Simulation summary

Calculations on TaGe in No. 198 with AM05 yield a theoretical band gap of 0.00 eV.